[r2SCAN+rVV10] amorphous C61B19H12N8 at 2.647 g/cm³ (remark: a learned potential made the glass; the glass is under strong stress): phonon heat capacity C_v(100 K) in the harmonic approximation = 0.113 J/(g K), phonon heat capacity C_v(150 K) in the harmonic approximation = 0.264 J/(g K), phonon heat capacity C_v(200 K) in the harmonic approximation = 0.442 J/(g K), phonon heat capacity C_v(250 K) in the harmonic approximation = 0.627 J/(g K), phonon heat capacity C_v(300 K) in the harmonic approximation = 0.808 J/(g K), phonon heat capacity C_v(400 K) in the harmonic approximation = 1.13 J/(g K)